Simulation summary

Within r²SCAN, MnCuS2 (Pmma) is found to have a reflectance at a wavelength of 450 nm of 28 %, a reflectance at a wavelength of 550 nm of 27 %, a reflectance at a wavelength of 633 nm of 27 % and a reflectance at a wavelength of 650 nm of 28 %.
W2V (Fmmm) was studied in r²SCAN, where its reflectance at a wavelength of 450 nm equals 53 %, its reflectance at a wavelength of 550 nm equals 55 %, its reflectance at a wavelength of 633 nm equals 59 % and its reflectance at a wavelength of 650 nm equals 59 %.
Au8Cu2Mg (C2/m) was studied in r²SCAN, where its reflectance at a wavelength of 450 nm equals 50 %, its reflectance at a wavelength of 550 nm equals 64 %, its reflectance at a wavelength of 633 nm equals 77 % and its reflectance at a wavelength of 650 nm equals 80 %.
Within r²SCAN, Cu6PdMg12 (Im-3) is found to have a reflectance at a wavelength of 450 nm of 81 %, a reflectance at a wavelength of 550 nm of 84 %, a reflectance at a wavelength of 633 nm of 83 % and a reflectance at a wavelength of 650 nm of 84 %.
Within r²SCAN, GaIn3La4 (P4/mmm) is found to have a reflectance at a wavelength of 450 nm of 59 %, a reflectance at a wavelength of 550 nm of 63 %, a reflectance at a wavelength of 633 nm of 58 % and a reflectance at a wavelength of 650 nm of 58 %.
Within r²SCAN, HfYbRbF7 (Cmcm) is found to have a reflectance at a wavelength of 450 nm of 4 %, a reflectance at a wavelength of 550 nm of 5 %, a reflectance at a wavelength of 633 nm of 4 % and a reflectance at a wavelength of 650 nm of 4 %.
Within r²SCAN, Fe3Ta7B8 (P6/mmm) is found to have a reflectance at a wavelength of 450 nm of 48 %, a reflectance at a wavelength of 550 nm of 49 %, a reflectance at a wavelength of 633 nm of 53 % and a reflectance at a wavelength of 650 nm of 54 %.
Ga8Rh3La3 (C2/m) was studied in r²SCAN, where its reflectance at a wavelength of 450 nm equals 52 %, its reflectance at a wavelength of 550 nm equals 55 %, its reflectance at a wavelength of 633 nm equals 57 % and its reflectance at a wavelength of 650 nm equals 57 %.
Within r²SCAN, In2AgMg (R-3m) is found to have a reflectance at a wavelength of 450 nm of 81 %, a reflectance at a wavelength of 550 nm of 79 %, a reflectance at a wavelength of 633 nm of 82 % and a reflectance at a wavelength of 650 nm of 82 %.
Within r²SCAN, Zr2AsP (P6_3/mmc) is found to have a reflectance at a wavelength of 450 nm of 43 %, a reflectance at a wavelength of 550 nm of 48 %, a reflectance at a wavelength of 633 nm of 48 % and a reflectance at a wavelength of 650 nm of 49 %.
Within r²SCAN, SnNiTi (Pnma) is found to have a reflectance at a wavelength of 450 nm of 45 %, a reflectance at a wavelength of 550 nm of 45 %, a reflectance at a wavelength of 633 nm of 50 % and a reflectance at a wavelength of 650 nm of 51 %.
Pd5Ba2P4 (Fmmm) was studied in r²SCAN, where its reflectance at a wavelength of 450 nm equals 36 %, its reflectance at a wavelength of 550 nm equals 43 %, its reflectance at a wavelength of 633 nm equals 43 % and its reflectance at a wavelength of 650 nm equals 42 %.
Within r²SCAN, ScMgSn (P63/mmc) is found to have a reflectance at a wavelength of 450 nm of 45 %, a reflectance at a wavelength of 550 nm of 44 %, a reflectance at a wavelength of 633 nm of 44 % and a reflectance at a wavelength of 650 nm of 45 %.
RhNi3Si2 (Pmc2_1) was studied in r²SCAN, where its reflectance at a wavelength of 450 nm equals 48 %, its reflectance at a wavelength of 550 nm equals 47 %, its reflectance at a wavelength of 633 nm equals 53 % and its reflectance at a wavelength of 650 nm equals 53 %.
Within r²SCAN, Zr5O2N (C2/c) is found to have a reflectance at a wavelength of 450 nm of 44 %, a reflectance at a wavelength of 550 nm of 49 %, a reflectance at a wavelength of 633 nm of 49 % and a reflectance at a wavelength of 650 nm of 50 %.
Zn3Mo (Pm-3m) was studied in r²SCAN, where its reflectance at a wavelength of 450 nm equals 49 %, its reflectance at a wavelength of 550 nm equals 42 %, its reflectance at a wavelength of 633 nm equals 40 % and its reflectance at a wavelength of 650 nm equals 39 %.